First-principles data

HSE06+D3 predicts that AlInTe₂ [I-42d] has a formation energy from the elements of -0.33 eV/atom.

DFT (r2SCAN) gives TiHfO₄ [P2₁] a G-modulus of 106 GPa and a Young modulus of 271 GPa.